Computed values

| crystal | system | theory | remark | result |
|---|---|---|---|---|
| formation of RuF4* and SiH3F* from RuF5* and SiH3* on the Ru/Si-terminated (110) facet of CsCl-structured RuSi | - | harmonic transition-state theory on rev-vdW-DF2 | this method missed its lab check on barriers; the saddle has no imaginary mode on a rigid slab; further bonds break past the saddle | common logarithm of the rate constant of the forward reaction in s⁻¹ per site, at 200 °C and unit coverages 0.5; common logarithm of the rate constant of the forward reaction in s⁻¹ per site, at 300 °C and unit coverages 2.1; common logarithm of the rate constant of the forward reaction in s⁻¹ per site, at 400 °C and unit coverages 3.2; log10 of the reverse rate constant in s⁻¹ at 300 °C, per site at unit coverages -7.3 |
| the reaction cyclo[CH(O)CHCHCHCHCH]* → C6H6* + O* on Mo(321) | - | harmonic transition-state theory on rev-vdW-DF2 | this method missed its lab check on barriers | log10 k_fwd (s⁻¹) at 200 °C 11.7; log10 k_fwd (s⁻¹) at 300 °C 12.1; log10 k_fwd (s⁻¹) at 400 °C 12.3; log10 of the reverse rate constant in s⁻¹ at 300 °C, per site at unit coverages -2.6 |
| reaction AlH(dmap)* → AlH* + dmap* on Al/Ni-terminated NiAl(110) | dmap: 1-dimethylamino-2-propoxide | harmonic transition-state theory on rev-vdW-DF2 | this method missed its lab check on barriers | log10 k_fwd (s⁻¹) at 200 °C -3.5; log10 k_fwd (s⁻¹) at 300 °C -0.5; log10 k_fwd (s⁻¹) at 400 °C 1.6; log10 of the reverse rate constant in s⁻¹ at 300 °C, per site at unit coverages 6.7 |
| the reaction CH3C(CH)CH3* → CH3C(C)CH3* + H* on Ni(111) | - | harmonic transition-state theory on rev-vdW-DF2 | this method missed its lab check on barriers | log10 k_fwd (s⁻¹) at 200 °C 11.3; log10 k_fwd (s⁻¹) at 300 °C 11.7; log10 k_fwd (s⁻¹) at 400 °C 12.0; log10 of the reverse rate constant in s⁻¹ at 300 °C, per site at unit coverages 7.1 |
| Mo(NH2)Br4* dissociation to Mo(NH2)Br3* and Br* on the Mo/N termination of β-Mo2N(001) | - | harmonic transition-state theory on r2SCAN+rVV10//rev-vdW-DF2 | the same calculation in rev-vdW-DF2 missed its lab check on barriers; may include the slab's own magnetism | log10 k_fwd (s⁻¹) at 200 °C 11.5; log10 k_fwd (s⁻¹) at 300 °C 11.7; log10 k_fwd (s⁻¹) at 400 °C 11.9; log10 of the reverse rate constant in s⁻¹ at 300 °C, per site at unit coverages 2.3 |
| the reaction RuCp(CO)2* → RuCp(CO)* + CO* on Ru(10-11) | - | harmonic transition-state theory on rev-vdW-DF2 | this method missed its lab check on barriers | log10 k_fwd (s⁻¹) at 200 °C 11.7; log10 k_fwd (s⁻¹) at 300 °C 12.0; log10 k_fwd (s⁻¹) at 400 °C 12.3; log10 of the reverse rate constant in s⁻¹ at 300 °C, per site at unit coverages 7.7 |
| loss of one F atom from adsorbed SiF3CH3 to the surface, forming SiF2CH3* and F*, on Si-terminated CoSi2(111) | - | harmonic transition-state theory on rev-vdW-DF2 | this method missed its lab check on barriers | log10 k_fwd (s⁻¹) at 200 °C 0.4; log10 k_fwd (s⁻¹) at 300 °C 2.4; log10 k_fwd (s⁻¹) at 400 °C 3.8; log10 of the reverse rate constant in s⁻¹ at 300 °C, per site at unit coverages 1.6; log10 of the reactive sticking coefficient at 300 °C -10.9 |
| the reaction AlFI* → AlI* + F* on Al/Co-terminated CoAl(110) | - | harmonic transition-state theory on optB88-vdW//rev-vdW-DF2 | the same calculation in rev-vdW-DF2 missed its lab check on barriers; a bond is so stretched that an adsorbate may be little more than its pieces | log10 k_fwd (s⁻¹) at 200 °C -1.7; log10 k_fwd (s⁻¹) at 300 °C 0.8; log10 k_fwd (s⁻¹) at 400 °C 2.6 |